Within r2SCAN+rVV10, a surface Si atom (bonded to 3 Si, and to Zr of the adsorbate; 0.2 Å below the adsorbate-free surface's top heavy atom; one of 2 alike) beside intact adsorbed ZrCl4 on clean Si(100)-p(2×2) with buckled dimers (0.85 nm⁻² coverage) (remark: partly dissociated, with a bond stretched by over 18%; at best metastable, as a reacted form is lower) is found to have a shortest Si–Si bond length of 2.35 Å, a longest Si-Si bond distance of 2.43 Å and a Si–Zr bond length to the adsorbate of 2.74 Å.